First-principles data

Q: What does HISS give for rhombohedral Co-Cu-In compound CoCu2In4 in R-3m, No. 166?
A: The computed band gap is 0.00 eV.

Task: estimate the r2SCAN result for cubic tin niobium nitride Sn3NbN in Pm-3m, No. 221.
Answer: computed band gap 0.00 eV